Compound, Symmetry, System, Functional, Nuclear quadrupole coupling constant (NQCC) of gallium-69 [MHz], Voronoi spin population of the atom [electrons]
GaN, -, "complex of a Ca dopant on a Ga site and interstitial Li, charge +1, spin 1/2, about Cs symmetry, nucleus: Ga with 4 N at 1.93 to 1.95 Å, 4.6 Å from the atom with the most spin, mean of 2 alike", r²SCAN on HSE06 geometries, -5.31, 0.004
beta-Ga2O3, C2/m, "complex of a Ca dopant on a Ga site and an O-site vacancy, charge +2, spin 1/2, on the Ga site with 4 O at a mean 1.84 Å and the O site with 3 Ga at a mean 1.91 Å, about C1 symmetry, nucleus: Ga with 4 O at 1.81 to 1.90 Å, 1.9 Å from the atom with the most spin", DD-PBE0 on HSE06 geometries, 31.7, -0.007